Cs2CuBrCl6 in #139 was studied in DFT (LDA) (remark: doubtful: it includes the strain energy of another functional's geometry), where its formation energy equals -1.3 eV per atom.